PBEsol predicts that LiK3Rb2O2Te (Pmm2, No. 25) (remark: doubtful) has a static permittivity of 7.8.